First-principles data

At the r²SCAN level, W₅NiIr₄ (space group P4/mmm) shows a volume-normalized absorption cross section of a small nanosphere in water (400–700 nm) of 9.2 μm²/μm³ and a volume-normalized absorption cross section of a small nanosphere in water (700–1350 nm) of 4.2 μm²/μm³. At the r²SCAN level, HfCuGa₅ (space group P4/mmm) shows a volume-normalized absorption cross section of a small nanosphere in water (400–700 nm) of 11 μm²/μm³ and a volume-normalized absorption cross section of a small nanosphere in water (700–1350 nm) of 3.2 μm²/μm³.